First-principles data

| crystal | symmetry | theory | result |
|---|---|---|---|
| Cd4Se3Te | Pm | r2SCAN | unit-cell edge length a 7.204 Å; lattice parameter b 4.416 Å; unit cell dimension c 7.639 Å |
| BaPt4B4 | I4/m | r2SCAN | unit-cell edge length a 8.498 Å; unit cell dimension c 3.535 Å |